First-principles data

Li6Ni9(PO4)8 in P-1 | r2SCAN+U | shear modulus 67 GPa | Young's modulus 169 GPa
Ni₂Fe in Immm | r²SCAN | shear modulus 85 GPa | Young's modulus 225 GPa
Nb₂ZrZnO₈ in P2 | r²SCAN | shear modulus 55 GPa | Young's modulus 149 GPa
V₃BaO₆ in Immm | r²SCAN | shear modulus 95 GPa | Young's modulus 240 GPa
In₂CdRu in P4₂/mnm | r2SCAN+rVV10 | shear modulus 37 GPa | Young's modulus 99 GPa
Zn₂₃Cd₈AgTe₃₂ in P4̄2m | r2SCAN+rVV10 | shear modulus 18 GPa | Young's modulus 47 GPa
wurtzite manganese(II) oxide in P6₃mc | r2SCAN+U | shear modulus 26 GPa | Young's modulus 72 GPa [expt.: MnO (cubic, Fm-3m): Young's modulus 173 GPa (polycrystal, 293 K); MnO (manganosite, Fm-3m): shear modulus 68.7 GPa (298 K)]
InMgF₅ in C2/c | r2SCAN+rVV10 | shear modulus 41 GPa | Young's modulus 108 GPa
Nb₃N₂ in Immm | r2SCAN+rVV10 | shear modulus 120 GPa | Young's modulus 316 GPa
Hf₂CaN₃ in Pnma | r²SCAN | shear modulus 162 GPa | Young's modulus 386 GPa
Be₃Zr₂Si in Fmmm | r²SCAN | shear modulus 96 GPa | Young's modulus 233 GPa
RhMg₂Sr in Cmcm | r²SCAN | shear modulus 23 GPa | Young's modulus 59 GPa
dicobalt silicide in P6̄2m | r²SCAN | shear modulus 86 GPa | Young's modulus 229 GPa [expt.: Co2Si (Pnma): Young's modulus 150 GPa]
Ir₃S₈ in R3̄ | r2SCAN+rVV10 | shear modulus 91 GPa | Young's modulus 222 GPa
AlPt₂NdSi in P4/nmm | r²SCAN | shear modulus 41 GPa | Young's modulus 112 GPa
CsPbIBr2 in Pnma | r²SCAN | shear modulus 6 GPa | Young's modulus 15 GPa
ZrNi₁₆Si₁₅O₄₈ in P1 | r2SCAN+U | shear modulus 61 GPa | Young's modulus 156 GPa
Nb₅Si₄ in P4₁2₁2 | r²SCAN | shear modulus 99 GPa | Young's modulus 254 GPa
GaZn₂AgO₄ in Pmn2₁ | r²SCAN | shear modulus 32 GPa | Young's modulus 88 GPa
V₁₀BaO₁₇ in C2/c | r2SCAN+U | shear modulus 90 GPa | Young's modulus 230 GPa
MoTi₇N₈ in Fm3̄m | r²SCAN | shear modulus 192 GPa | Young's modulus 475 GPa
MgGd₂O₄ in Pnma | r²SCAN | shear modulus 57 GPa | Young's modulus 139 GPa
ZrSi2 in Cmcm | r²SCAN | shear modulus 101 GPa | Young's modulus 241 GPa [expt.: Young's modulus 234.8 GPa (orthorhombic)]
Ta₅Ge₃ in I4/mcm | r²SCAN | shear modulus 119 GPa | Young's modulus 302 GPa